clean TiN (100) facet, reaction MoOF4 → MoF4* + O*, slab cell with a surface area of 1.16 nm² by r2SCAN+rVV10 → Bader charge of the reacting Ti atom at the transition state 1.97 e, Bader charge of the reacting Mo atom at the transition state 1.88 e, Bader charge of the reacting O atom at the transition state -1.10 e
chlorinated (110) surface of rutile TiO2 bearing 2.6 Cl/nm² at terminal sites and 2.6 Cl/nm² at bridging sites, etch step *TiCl2 + *O + HF(g) + H2O(g) → *TiCl2-F + *O-H + H2O(g) (HF splitting its H-F bond over TiCl2 and O, with H2O as the proton's relay), site with one Ti initially coordinated to four O (1.83, 1.84, 1.96, 2.01 Å) and two Cl (2.47, 2.50 Å), 1.15 nm² surface cell by r2SCAN+rVV10 (remark: includes the strain of a crowded layer; sensitive to the slab's thickness; the saddle covers only a later part of the step) → Bader charge of the reacting Ti atom at the transition state 2.32 e, Bader charge of the reacting F atom at the transition state -0.75 e
bare C54-TiSi2(001), reaction MoO2Cl2 → MoOCl2* + O* at a full inhibitor layer of aniline (bound by aniline → C6H6N* + H*; 4.5 per nm²), 1.57 nm² cell by r2SCAN+rVV10 (remark: the slab has a lower form) → Bader charge of the reacting Ti atom at the transition state 1.64 e, Bader charge of the reacting Mo atom at the transition state 1.97 e, Bader charge of the reacting O atom at the transition state -1.49 e
β-Si3N4(0001) (NH2: 6.0 nm⁻², NH: 6.0 nm⁻²), etch step (*N)2(*NH)TiF + H2O(g) → (*N)2TiF(OH)···*NH2 (H2O adding across the Ti-N back bond (to *NH); Ti in place of the reacting Si atom), 1.50 nm² slab model by r2SCAN+rVV10 (remark: charges from the smooth valence density) → Bader charge of the reacting Ti atom at the transition state 2.19 e, Bader charge of the reacting N atom at the transition state -1.76 e, Bader charge of the reacting O atom at the transition state -1.30 e, Bader charge of the reacting H atom at the transition state 0.58 e